When Cu3MgFe2O8 (space group C2/m) is calculated with r²SCAN+U, the magnetic moment per atom is 0.0 μB/atom.
We ran r2SCAN meta-GGA on ScCu2 (space group I4/mmm) and found that its density ρ is 6.42 g/cm3, its cohesive energy per atom is 4.18 eV atom⁻¹ and its DOS at the Fermi level is 0.364 per eV per atom.